Cl at the O position complexed with Ca at the Zr position in baddeleyite (zirconium oxide) was studied in HSE, where its binding energy E_b for (Ca(Zr)–Cl(O))^{1-} from Ca(Zr)^{2-} + Cl(O)^{1+} (isolated defects minus complex) equals 0.95 eV and its binding energy E_b for (Ca(Zr)–Cl(O))^{2-} from Ca(Zr)^{2-} + Cl(O)^{0} (isolated defects minus complex) equals 0.75 eV.
Sn on In's site in Ag2ScInO4 in P-3m1 (in equilibrium with the phases into which the crystal would decompose) was studied in r2SCAN with HSE06 band edges, where its formation energy with the Fermi level at midgap equals 0.19 eV.
Within r2SCAN+rVV10, a hexagonal ordered TaSe1.5S0.5(0001) slab in No. 187 (Se termination above Ta, Se and S and, on the other side, Se termination above Ta, Se, Se, Ta, Se and S) is found to have an average surface formation energy of 0.20 J/m², an energy per unit area to cleave the crystal of 24.5 meV Å⁻² and a tensile surface stress averaged over both faces and all in-plane directions of -0.1 N/m.
a trigonal ordered HgTe0.2Se0.8(11-20) slab in No. 156 (Hg5TeSe4 termination above Hg5TeSe4) was studied in r2SCAN+rVV10, where its surface energy equals 0.24 J/m².